Calculated properties

* BaSrHfTiO6 (#47): PBEsol (remark: doubtful: the cell and its end members may not have kept one structure) energy of mixing from BaSrTi2O6 and BaSrHf2O6 in the P4/mmm structure 10.97 meV/atom